Calculated properties

When the recoil ejection of AlO from the surface of clean Al(111) surface after addition of 3.6 O/nm² (kick along the outward normal to the group AlO as a whole with ligands that it shared with its neighbours, which has 6 Al-Al, 1 Al-O and 2 O-Al bonds to the surface and whose Al lies 0.61 Å below the highest atom, 0.83 nm² cell at 0 K) is calculated with r2SCAN molecular dynamics (remark: not checked against measurements), the outward kinetic energy left to the AlO once it has escaped (estimated after a recoil of 12.33 eV) is 0.74 eV, the outward kinetic energy left to the AlO once it has escaped (estimated after a recoil of 12.7 eV) is 1.96 eV and the outward kinetic energy left to the AlO once it has escaped (estimated after a recoil of 14.2 eV) is 4.73 eV.